HSE06-D3(BJ)//r2SCAN+rVV10 with a CCSD(T) cluster correction run on α-cristobalite SiO2(101) slab with 4.9 single Si–OH groups per square nanometer of surface, reaction O-Al(NMe2)2* + NH3 → O-Al(NH2)(NMe2)* + HNMe2 (co-reactant's ligand exchange; following O-H* + Al(NMe2)3 → O-Al(NMe2)2* + HNMe2; the grafted Al is bonded to one O and one OH of the surface), slab area 1.63 nm² per cell (remark: r2SCAN+rVV10 missed its lab check on barriers; a higher saddle may lie on the way; the path ends above the lowest product, and the step's own rise may be far lower; the saddle covers only a later part of the step) finished: overall barrier for reaction and desorption, taken as the largest uphill energy difference from any earlier to any later state = 1.91 eV
RPBE-D3//r2SCAN+rVV10 run on CF2 on clean tetragonal SrTiO3(001) with an outermost SrO layer, coverage 0.83 × 10¹⁴ cm⁻², molecular state (remark: not checked against measurements; partly dissociated, with a bond stretched by over 18%; the real surface's reconstruction is left out; at best metastable, as a reacted form is lower in r2SCAN+rVV10) finished: adsorption energy E_ads (negative = exothermic) = -2.76 eV
r2SCAN+rVV10 with HSE06 band edges run on ZnTe [F-43m], Mo at the Zn position (MoZn), dopant-favourable growth limit, (Δμ_Mo, Δμ_Zn) = (0, -0.56) eV with respect to the elements (remark: not checked against measurements) finished: formation energy at the VBM for charge state +2 = 1.37 eV, formation energy at the VBM for charge state +1 = 1.77 eV, formation energy at the VBM for charge state -1 = 4.66 eV, formation energy at the VBM for charge state -2 = 6.95 eV
PBE0-D3(BJ)//ωB97X-D3(BJ) run on product complex of the gas-phase reaction Mo(N(CH3)2)4 + Si(OH)(NH2)3 → Mo(OSi(NH2)3)(N(CH3)2)3 + HN(CH3)2, singlet; second reactant: a molecular model of a silanol on nitride; surface modeled: silicon nitride (remark: not checked against measurements; spin-contaminated) finished: relative enthalpy at 298 K (vs. separated reactants) = -61.0 kJ/mol